bare ruthenium(0001), tricarbonyl(trimethylenemethane)ruthenium adsorbed on a full inhibitor layer of trimethylamine (bound by NMe3 → C3H8N* + ½ H2; 3.2 per nm²), 1.57 nm² periodic slab model; rev-vdW-DF2//r²SCAN+rVV10 (remark: not checked against measurements; it binds more strongly between the inhibitors); molecular adsorption energy (negative if bound) -0.58 eV
Al2O3 on InGaZnO4 (both amorphous), O atom (bonded to 1 Zn at 1.93 Å and 3 In at 2.15 to 2.21 Å; 2.5 Å from the defect's centre; 3.1 Å into the amorphous InGaZnO4 from the interface) at an O vacancy with added NH (charge 0; 1.2 Å into the amorphous InGaZnO4 from the interface) in a stack; PBEsol ΔSCF on HSE06 geometries (remark: atoms' shifts narrowly missed their lab check; one small model of the interface); core-level O 1s binding-energy shift (relative to the mean line inside the amorphous InGaZnO4 without the defect) -0.30 eV; initial-state part of the O 1s shift (relative to the mean line inside the amorphous InGaZnO4 without the defect) -0.31 eV; final-state (screening) part of the O 1s shift (relative to the mean line inside the amorphous InGaZnO4 without the defect) 0.01 eV
gaseous AlH(NMe2)2, name: bis(dimethylamido)hydridoaluminium; ωB97M-V//ωB97X-D3(BJ) (remark: not checked against measurements; the ion is at best metastable); adiabatic electron affinity -0.30 eV; anion vertical detachment energy 0.66 eV
homogeneous gas reaction in which WOF4 and AlH3 swap ligands to yield WH(O)F3 and AlH2F; PBE0-D3(BJ)//ωB97X-D3(BJ) (remark: not checked against measurements); reaction enthalpy at 298 K -52.1 kJ/mol
gaseous AlMeI, name: iodo(methyl)aluminium; ωB97M-V//ωB97X-D3(BJ); change in the cation's energy on relaxing from the neutral's geometry -0.90 eV; change in the anion's energy on relaxing from the neutral's geometry -0.51 eV
CH3C(CH)CH(ads) → CH3C(C)CH(ads) + H(ads) on Al3Sc(111) with mixed Al/Sc termination; optB88-vdW//rev-vdW-DF2 (remark: not checked against measurements); reaction energy (each species adsorbed separately) 0.45 eV
PdO + O⁻ channel of DEA to gaseous PdO2; PBE0-D3(BJ)//ωB97X-D3(BJ) (remark: not checked against measurements; a ground state's spin is unsure); thermochemical threshold energy at 0 K 1.25 eV
In-Zn-O in the amorphous phase (In:Zn at. ratio 1:1), O atom (bonded to 2 In and 1 Zn; 2.74 Å from the defect) at interstitial H (charge +1; as a hydroxyl; nearest metals Zn at 2.5 Å, Zn at 2.6 Å, Zn at 2.6 Å, Zn at 2.7 Å and Zn at 2.7 Å); r2SCAN (remark: such values missed their lab check; a learned potential made the glass; the structure isn't a minimum in HSE06; includes a lasting rearrangement of the glass); quadrupole coupling C_Q of ¹⁷O 4.76 MHz; field-gradient asymmetry η 0.82
zinc-blende InP [F-43m], Nb on In's site, charge +2; PBEsol (remark: from a small supercell, whose images affect the defect strongly); on-site force constant of Nb (in any direction) 16.3 eV/Å²
4H-SiC(0001), with one H on each top Si atom, etch step (*C)3SiH + CF3(g) → (*C)3Si• + CHF3(g) (CF3• taking H), 0.98 nm² cell; transition-state theory on RPBE//r²SCAN+rVV10 (remark: r2SCAN+rVV10 missed its lab check on barriers; on the hexagonally stacked one of this polytype's two terraces; semilocal DFT tends to lower or remove radicals' barriers); log10 of the rate of crossing the barrier in s⁻¹ (from the gas at 1 Torr, per free site, 25 °C) -0.8; log10 of the rate of crossing the barrier in s⁻¹ (from the gas at 1 Torr, per free site, 250 °C) 0.7; log10 of the rate of crossing the barrier in s⁻¹ (from the gas at 1 Torr, per free site, 600 °C) 1.7
TiAl3 [I4/mmm], Co migration by the vacancy mechanism, on Al's site, paired with a vacancy of Al; PBEsol on r²SCAN geometries (remark: not checked against measurements; the host rearranges differently round the pair and the lone vacancy); solute-vacancy binding energy (positive if they attract) 0.29 eV
gas-phase dissociative electron attachment e⁻ + SnCl2(OMe) → SnCl(OMe) + Cl⁻; ωB97M-V//ωB97X-D3(BJ) (remark: not checked against measurements); thermochemical threshold energy at 0 K -1.80 eV
a-HfO2 slab with 6.7 surface OH per nm², reaction [C4H9O3P]H* + MoO2Cl2 → [C4H9O3P]MoO2Cl* + HCl at a full inhibitor layer of butylphosphonic acid (bound by BuPO3H2 + OH* → PC4H10O3* + H2O; 3.3 per nm²), 1.19 nm² periodic slab model; r²SCAN+rVV10 (remark: not checked against measurements; one patch of a glass that a learned potential made; the separated products may be too high); reaction energy (from the separated reactants to the separated products) -0.01 eV
aluminium nitride, vacancy on the nitrogen sublattice neighboring the hydrogen interstitial, charge -1, spin 1/2, about C1 symmetry, nucleus: N with 4 Al at 1.87 to 1.90 Å, 1.9 Å from the atom with the most spin; PBEsol on HSE06 geometries; isotropic ¹⁴N hyperfine coupling a 24.1 MHz; axial ¹⁴N hyperfine coupling b (A∥ = a + 2b) 2.38 MHz; quadrupole coupling eQVzz/h of ¹⁴N -0.10 MHz; net spin on the atom (in its Voronoi cell) 0.056 electrons
cubic boron monoarsenide [No. 216], slip by 1/6[11-2] on (111), glide set, p-type, free carriers 10×10²⁰ /cm³; r2SCAN (remark: not checked against measurements); unstable stacking fault energy (relaxed only along the normal) 2142 mJ/m²; fraction of the slip at the energy's maximum (relaxed only along the normal) 0.5; greatest restoring stress (relaxed only along the normal) 33.47 GPa; fault energy after the whole slip (relaxed only along the normal) 55.9 mJ/m²
NbI + I⁻ channel of DEA to gaseous NbI2; PBE0-D3(BJ)//ωB97X-D3(BJ) (remark: not checked against measurements); thermochemical threshold energy at 0 K 0.51 eV
single platinum atom on the (100) face of rhodium; transition-state theory on RPBE with r²SCAN+rVV10's prefactor (remark: the same calculation in r2SCAN+rVV10 missed its lab check on barriers; the prefactor is assumed, and may be tenfold off); rate per path of exchange with a surface atom (25 °C) 2.5e-06 s⁻¹; rate per path of exchange with a surface atom (100 °C) 0.010 s⁻¹; rate per path of exchange with a surface atom (250 °C) 130 s⁻¹; rate per path of exchange with a surface atom (400 °C) 24000 s⁻¹
neutral Si atom interacting with a neutral Os atom in vacuum, for the lowest state found, signed by the polarity of the osmium end; scalar-relativistic r²SCAN; dipole moment (2 Å apart) 0.84 D
Ag_n cluster (n = 3) adsorbed on a 1T-phase HfS2 monolayer, most stable structure located, not reacted with the substrate; rev-vdW-DF2 (remark: the same calculation in r2SCAN+rVV10 missed its lab check); binding energy per atom against isolated adatoms (positive if bound) 0.39 eV; energy to detach one atom as an isolated adatom 1.17 eV; energy per atom relative to the bulk metal 1.07 eV; binding energy per atom against free atoms (positive if bound) 1.70 eV
aniline adsorbed on bare anatase TiO2(101), coverage 0.86 per nm², intact; rev-vdW-DF2//r²SCAN+rVV10; adsorption energy (negative if bound) -1.26 eV
tetragonal moly disilicide [No. 139], off-center O on Mo's site; r2SCAN; relaxation volume (225-site supercell) 1.2 Å³; distance from the defect atom to the nearest Si atom 1.69 Å; displacement of the O defect atom from the center of its site 1.27 Å; Bader charge of the O defect atom -1.75 e
Si(001)-(2×1):H with rebonded SB steps, reaction Si3H8(g) + H* → SiH3* + Si2H6(g) (exchange with a surface group; the molecule's Si atom gives one of its own H atoms to the leaving group, and takes the surface's) at a surface Si atom that is rebonded to a step, 4.73 nm² simulation cell; rev-vdW-DF2//r²SCAN+rVV10 (remark: not checked against measurements); adsorption energy before reaction (negative if bound) -0.47 eV; reaction energy (from the separated reactants to the separated products) -0.26 eV; reaction energy (from the separated reactants to the adsorbed products, before desorption) -0.59 eV; desorption energy of the gaseous product 0.33 eV
bare amorphous Al2O3, reaction SiMe3(NMe2) → SiC4H12N* + CH3* (SiMe3(NMe2) = (dimethylamino)trimethylsilane), 1.11 nm² cell; optB88-vdW//r²SCAN+rVV10 (remark: not checked against measurements; one patch of a glass that a learned potential made); reaction energy (from the separated reactants to the adsorbed products) -2.54 eV
SiBr(CH3)3* → Si(CH3)3* + Br* on W(110); harmonic transition-state theory on RPBE//rev-vdW-DF2; log10 of the forward rate constant in s⁻¹ (200 °C) 6.3; log10 of the forward rate constant in s⁻¹ (300 °C) 7.4; log10 of the forward rate constant in s⁻¹ (400 °C) 8.1; log10 of the backward rate constant in s⁻¹ (300 °C, per site at unit coverages) -0.6; log10 of the reaction probability per collision from the gas (300 °C) -9.9
In-Ga-Zn oxide (amorphous, 1:3:6 metal atomic ratio), O atom (neighbours Ga at 1.86 Å (which has 4 O), Zn at 1.95 Å (4 O), In at 2.15 Å (5 O)), no defects, quench #1, broadening = 1 eV, energy calibrated to expt. ZnO peak; LAK with a full core hole on r²SCAN geometries (remark: such values missed their lab check; a learned potential made the glass); onset of the O K-edge absorption (where the cross-section reaches 0.25 Mb) 531.52 eV; centroid of the O K-edge absorption (over 528 to 548 eV) 538.54 eV; peak energy of the O K-edge absorption (1st of 4 peaks) 533.4 eV; peak energy of the O K-edge absorption (2nd of 4 peaks) 535.3 eV; peak energy of the O K-edge absorption (3rd of 4 peaks) 537.0 eV; peak energy of the O K-edge absorption (4th of 4 peaks) 543.7 eV
HfCp2Cl2 adsorbed on bare α-MoO3(010), intact molecule, surface coverage 0.77 nm^-2; r²SCAN+rVV10 (remark: the gap nearly closes, so it's sensitive to the cell and method); shortest nonbonded distance from adsorbate Hf to surface O 3.60 Å; largest change in Hf-Cl bond length on adsorption 0.023 Å; largest change in Hf-C bond length on adsorption -0.017 Å
β-Si3N4(0001) with 6.0 NH2 and 6.0 NH per nm², surface N atom (bonded to 2 Si, and to Si of the adsorbate; 1.4 Å below the adsorbate-free surface's top heavy atom) beside the adsorbed product of the step N-H* + N-SiH3* → (N)2SiH2* + H2 (earlier: SiH3(NiPr2) binds at N-H and loses NiPr2 as HNiPr2), coverage 0.67 per nm²; HSE06 ΔSCF on r²SCAN+rVV10 geometries (remark: its lab check passed, but had no case like this; the product may have lower forms); core-level N 1s binding energy (from the vacuum level of the adsorbate-free surface, calibrated to one measured line) 400.83 eV; core-level N 1s binding-energy shift (relative to the substrate's own line) 0.40 eV
gaseous TiOI, name: iodooxotitanium; binary-encounter-Bethe (BEB) theory on Hartree-Fock orbitals with an ωB97M-V threshold (remark: not checked against measurements; its ionization threshold is unsure; Hartree-Fock's electronic state may differ from DFT's); peak total electron-impact ionization cross section 10.3 Å²; electron energy at the peak of the ionization cross section 63 eV
rhombohedral YOF [R-3m], interstitial B; DD-RSH-CAM (remark: a lower state may be missing; a charge may not be stable; the host's gap may be too wide; this method missed its lab check); transition level above valence band (0/-1) 6.30 eV; transition level below conduction band (0/-1) 2.22 eV; transition level above valence band (-1/-2) 6.38 eV; transition level below conduction band (-1/-2) 2.14 eV
tetragonal barium titanium oxide, tantalum interstitial, at the chemical-potential limit giving the lowest formation energy, Δμ(Ta) = 0 eV (elemental reference); r²SCAN with HSE06 band edges (remark: the perfect host is probably unstable at 0 K; a lower state may be missing; the guest may have taken a host atom's site; not checked against measurements); formation energy with Fermi level at valence band top (charge +4) -8.40 eV
zinc blende GeSi [No. 216], palladium replacing germanium, modeled as ordered, uncharged defect; r2SCAN (remark: rough, as its electronic state depends on the k-points; rough, as an atom is too loosely held to be harmonic); stretching force constant between Pd and Si (the nearest Si) 7.8 eV/Å²; stretching force constant between Pd and Si (the 2nd nearest Si) 7.8 eV/Å²; stretching force constant between Pd and Si (the 3rd to 4th nearest Si) 6.2 eV/Å²
GaEt3 adsorbed on bare amorphous InGaZnO4, coverage 0.86 per nm², intact; RPBE-D3//r²SCAN+rVV10 (remark: not checked against measurements; partly dissociated, with a bond stretched by over 18%; one small patch, and a learned potential made the glass; at best metastable, as a reacted form is lower in r2SCAN+rVV10); adsorption energy (negative if bound) -1.61 eV